First-principles data

Q: What does r2SCAN+rVV10 give for a MnPt(101) [P4/mmm]/SiO2(10-10) [P3_221] junction?
A: The closest atomic contact across the interface is 1.91 Å.

Q: What does r2SCAN give for TaGe2 in contact with InP(110)?
A: The energy per unit interface area is 0.94 J/m².

Task: estimate the r2SCAN+rVV10 with HSE06 band edges result for Fd-3m HfMo2(100) on Fd-3m Gd2Ti2O7(100) (remark: this method failed a lab check: a barrier's change between two metals on one substrate; 4f levels left out).
Answer: barrier height Φ_Bn 0.44 eV and barrier height Φ_Bp 4.05 eV

Q: What does r2SCAN with HSE06 band edges give for WB2 in contact with InGaP2(110) (remark: this method failed its lab check)?
A: The barrier height Φ_Bn is 0.53 eV and the barrier height Φ_Bp is 1.21 eV.

Q: What does r2SCAN+rVV10 with HSE06 band edges give for the NaCl(001)/Ir(111) interface?
A: The barrier height Φ_Bn is 3.56 eV.

Q: What does r2SCAN+rVV10 give for a CaCO3(21-34) [R-3c]/HfSe3(001) [P2_1/m] junction?
A: The work of separation W_sep is 0.25 J/m², the closest atomic contact across the interface is 3.11 Å and the interface dipole potential is 0.77 eV.

Q: What does r2SCAN+rVV10 with HSE06 band edges give for Fm-3m CaTe(100) on R3m KNO3(11-20)?
A: The ΔE_v (CaTe relative to KNO3) is 3.79 eV and the ΔE_c (CaTe relative to KNO3) is 0.76 eV.

Task: estimate the r2SCAN with HSE06 band edges result for largely disordered CrZr/a-ZrO2, with 7 O/nm² at the interface (remark: a learned potential made the glass; doubtful).
Answer: barrier height Φ_Bp 4.31 eV

Q: What does r2SCAN+rVV10 give for a TiAl3(001) [I4/mmm]/YNiBi(110) [F-43m] junction?
A: The closest atomic contact across the interface is 2.40 Å and the interface dipole potential is 0.65 eV.

Task: estimate the r2SCAN with HSE06 band edges result for crystalline Mo3ZrC4/a-ZrO2, with 4.5 O/nm² at the interface (remark: a learned potential made the glass; doubtful).
Answer: barrier height Φ_Bp 3.852 eV

Task: estimate the r2SCAN+rVV10 with HSE06 band edges result for Zr9S2(101) [I4_1/amd] on top of SiO2(10-10) [P3_221] (remark: this method failed a lab check: a barrier's change between two metals on one substrate).
Answer: barrier height Φ_Bn 2.80 eV and barrier height Φ_Bp 5.07 eV

Task: estimate the r2SCAN with HSE06 band edges result for TiSi in contact with Si(001), with Sb segregation (remark: this method failed its lab check).
Answer: barrier height Φ_Bn 0.33 eV and barrier height Φ_Bp 0.79 eV

Q: What does r2SCAN+rVV10 give for a La2SiO5(10-1) [P2_1/c]/MoTe2(0001) [P6_3/mmc] junction?
A: The work of separation W_sep is 0.37 J/m², the closest atomic contact across the interface is 3.07 Å and the interface dipole potential is -0.02 eV.

Task: estimate the r2SCAN+rVV10 result for a ZrSi2(021) [Cmcm]/WSe2(0001) [P6_3/mmc] junction.
Answer: closest atomic contact across the interface 3.10 Å and interface dipole potential 0.19 eV

Task: estimate the HSE06 with r2SCAN's spin-orbit shift result for the 2D heterostructure PtSeS/MoTeSe.
Answer: theoretical E_g(MoTeSe) 1.592 eV and theoretical E_g(PtSeS) 2.111 eV

Q: What does r2SCAN give for B in place of Si at the interface of TaSi2(10-10) on Si(001) (1.12×10¹⁴ per cm²) (remark: a nearly equal site gives another shift; the contact is strongly strained; an idealized interface; this method failed its lab check)?
A: The relative energy E_rel on an interior Si lattice site (main interface site taken as zero) is 0.66 eV, the energy change on moving the solute from the main interface site to a substitutional site in the 6th Si atomic layer is 0.49 eV, the ΔE (substituting for Si in Si atomic layer 3, relative to the main interface site) is 0.24 eV, the energy for Si-site substitution in the second atomic layer of Si with respect to the main interfacial site is 0.00 eV, the energy difference ΔE for Si-site substitution in the first Si atomic layer, measured from the main interface site is 0.10 eV and the relative energy when substituting for Si in the first TaSi2 atomic layer (main interface site = 0) is 0.00 eV.

Q: What does HSE06+SOC give for the In0.8125Al0.1875As0.1875P0.8125/InP heterojunction on InP(001)?
A: The ΔE_c (InP relative to In0.8125Al0.1875As0.1875P0.8125) is -0.164 eV, the ΔE_v (In0.8125Al0.1875As0.1875P0.8125 relative to InP) is 0.029 eV, the theoretical E_g(In0.8125Al0.1875As0.1875P0.8125) is 1.519 eV and the theoretical E_g(InP) is 1.384 eV.

Q: What does r2SCAN give for ScSe in contact with ZnO(0001)?
A: The energy per unit interface area is -4.58 J/m².

Q: What does r2SCAN+rVV10 with HSE06 band edges give for PtCoO2(01-12) [R-3m] on top of BP(111)B [F-43m] (remark: this method failed a lab check: a barrier's change between two metals on one substrate)?
A: The barrier height Φ_Bn is 1.33 eV and the barrier height Φ_Bp is 0.62 eV.

Task: estimate the r2SCAN+rVV10 result for P-4m2 InGaAs2(100) [zincblende (110)] on P4/nmm AgLaOS(102).
Answer: work of separation W_sep 0.79 J/m², closest atomic contact across the interface 2.23 Å and interface dipole potential 0.92 eV

Task: estimate the r2SCAN result for Mo2C in contact with BP(110).
Answer: energy per unit interface area 1.38 J/m²

Q: What does r2SCAN+rVV10 with HSE06 band edges give for P3221 SiO2(01-11) on P63mc CdSe(11-20)?
A: The ΔE_v (SiO2 relative to CdSe) is -2.91 eV and the ΔE_c (SiO2 relative to CdSe) is 3.50 eV.

Task: estimate the r2SCAN+rVV10 with HSE06 band edges result for the ZnGa2O4(001)/Rh(001) interface.
Answer: barrier height Φ_Bn 1.49 eV

Task: estimate the r2SCAN with HSE06 band edges result for Ru on Cd2SeTe(001) (remark: this method failed a lab check: a barrier's change between two contacts on one III–V crystal; this method failed a lab check: a barrier's change between two nitrides or other such compounds on Si or Ge).
Answer: barrier height Φ_Bn 0.23 eV and barrier height Φ_Bp 0.86 eV